DFT results

At the r²SCAN level, alpha-lithium metaborate shows a net spin moment of 0.00 μ_B/atom.